crystal; symmetry; theory; E_f [eV per atom]
La2C2N4IBr; Pm; PET-OMat-S (machine-learned potential); -1.15